Computed values

SiH4 on a-SiO2 with 4.1 F per nm², undissociated, 0.69 molecules/nm² by r2SCAN+rVV10 (remark: one small patch, and a learned potential made the glass; the surface is metastable, as it has a lower form) => surface deformation energy 0.00 eV, adsorbate deformation energy 0.00 eV, interaction energy between the distorted adsorbate and distorted surface -0.27 eV, dispersion component of the adsorption energy from the nonlocal correlation functional -0.20 eV, ΔE_ZPE on adsorption 0.04 eV, ω_max of the adsorbate (harmonic) 2264 cm⁻¹